{"formula": "low-density amorphous InGaZnO4 (5.24 g/cm³) with one O atom replaced by N", "case": "O site, originally CN = 4 with r(O–Zn) = 2.02, 2.04 Å and r(O–In) = 2.22, 2.23 Å, E_C − E_F = 0, w.r.t. ½N2 and ½O2", "xc": "HSE06 (relaxed in HSE06)", "remark": "a learned potential made the glass; not checked against measurements, and a related check on crystals missed; one site in one model", "formation energy (charge 0) [eV]": 4.82, "formation energy (charge -1) [eV]": 3.51}